DFT results

At the r2SCAN meta-GGA level, an O atom (bonded to 1 Ga and 3 Zn; 3.27 Å from the defect) at interstitial H (charge +1; as a hydroxyl; nearest metals Ga at 2.4 Å, Ga at 2.6 Å, Zn at 2.7 Å, Zn at 2.9 Å and In at 3.2 Å) in amorphous InGaZnO4 of low density (4.75 g/cm³) (remark: not checked against measurements; a learned potential made the glass; without the cell's charged background, about 0.2 eV higher per unit of positive charge; with the core hole its sign may differ) shows an O 1s binding energy shift in the initial-state approximation, relative to the O mean in the pristine film of 0.34 eV and an initial-state O 1s core-level binding energy shift relative to the same atom in the defect-free structure of 0.44 eV.
According to r2SCAN+rVV10, Mo_6 adsorbed on F-covered α-cristobalite SiO2(101) (4.9 F/nm²) (most stable structure located, not reacted with the substrate) (remark: this method missed its lab check; rests on an intact structure that is metastable against reacting with the surface) has an Eb = [n E_adatom/slab − E_cluster/slab − (n − 1) E_slab]/n of 2.75 eV, a detachment energy of one atom to an isolated adatom of 4.07 eV, a ΔE per atom relative to bulk metal of 3.03 eV, a per-atom atomization energy of the supported cluster, to free atoms and the bare surface of 2.96 eV, a fragmentation energy, N → 4 + 2 atoms, both fragments adsorbed of 5.14 eV and a fragmentation energy, N → 3 + 3 atoms, both fragments adsorbed of 6.52 eV.